| crystal | method | remark | electron barrier [eV] | hole barrier [eV] |
|---|---|---|---|---|
| film of Hf2Ga on Si(110) | r²SCAN with HSE06 band edges | this method failed its lab check | 0.31 | 0.81 |